DFT results

thallium(I) triiodide [Pnma, #62] by r²SCAN+rVV10 -> E_form -0.4 eV per atom
Li2SrP4O12 [C2, #5] by hybrid DFT (HSE06) -> E_form -2.5 eV per atom